Simulation summary

WC gives simple cubic bismuth (remark: doubtful: it includes the strain energy of another functional's geometry) an energy difference ΔE with respect to the R$\bar{3}$m phase of 36.38 meV per atom.

PET-OMat-S (machine-learned potential) predicts that NaN3 in R-3m (started as R3m) has an energy difference ΔE with respect to the R$\bar{3}$m phase of 0.00 meV per atom.

PBEsol gives thallium indium disulfide-III an energy difference ΔE with respect to the R$\bar{3}$m phase of -2.01 meV per atom.